Sn4S7Se [Pm]
functional: PBE+D3(BJ)
average spacing between neighboring layers: 5.838 Å

K2 Nb1 O6 Ta1 [R3m], zirconium atom occupying a niobium lattice site, 1 in 4
functional: PBE
substitution energy: 0.24 eV